First-principles data

formula, space group, system, functional, remark, result
tetragonal Sr2CuSi2O7, "P-421m, tetragonal", "O-site N (site 1 of 3), x_N = 3.57%", TASK, -, cell spin magnetic moment 4.984 μ_B; largest atomic spin magnetic moment 0.719 μ_B
BaSrCu2Si2, -, "(11-20) film, about 8 Å thick, with Ca for the outermost Ba", HSEsol+SOC, -, E_vac − E_VBM 3.73 eV
trigonal intermetallic AgCuAl3, "P-3m1, trigonal", -, r²SCAN, -, a-axis lattice constant 4.221 angstrom; cell length c 10.44 angstrom; crystallographic density Dx 5.204 g cm⁻³; ⟨dNN⟩ 2.510 angstrom; shortest interatomic distance 2.436 angstrom
orthorhombic ordered W0.75Mo0.25Ge0.25Si1.75, "Imm2, orthorhombic", -, r²SCAN, -, a-axis lattice constant 4.560 angstrom; unit cell dimension b 9.121 angstrom; cell length c 7.851 angstrom
trigonal PbMn2O6 (lead manganese oxide), "P-31m, trigonal", -, GGA-PBEsol, not the ground state, elastic stiffness constant C13 59.17 GPa; elastic stiffness constant C33 87.94 GPa; elastic stiffness constant C44 70.02 GPa; largest atomic spin magnetic moment 2.344 μ_B; Poisson's ratio from the Hill-averaged bulk and shear moduli 0.222; polycrystalline P-wave velocity 5.260 km/s
monoclinic intermetallic Co3Ni8, "C2/m, monoclinic", "(100) facet, slab thickness = 11.3 Å", HSE, -, computed Eg 0.00 eV
cubic PdBiAs (palladium bismuth arsenide), "P213, cubic", "(001) facet, slab thickness = 12.7 Å", rVV10, doubtful: it includes the strain energy of another functional's geometry, surface energy γ 0.79 J m-2
tetragonal intermetallic Ba2RhPdGa, "P4/nmm, tetragonal", "(100) facet, slab thickness = 8.9 Å", HSE12, -, electron work function 2.61 eV
rock-salt cerium monoxide, -, "(001) facet, slab thickness = 14.8 Å", GGA-PBEsol, -, electron work function 2.26 eV
trigonal intermetallic NiCuAl4, "P-3m1, trigonal", "neutral vacancy on the Ni sublattice, periodic cell with 24 atoms", r²SCAN, -, N(E) within ~0.4 eV of EF 0.364 states/eV per atom
orthorhombic YSc2InN4 (yttrium scandium indium nitride), "Imma, orthorhombic", "(110) facet, slab thickness = 11.5 Å", mBEEF, -, computed Eg 1.66 eV
Pd5Cu2Sb, C2/m, -, r2SCAN+SOC, -, N(E) within ~0.4 eV of EF 0.394 states/eV per atom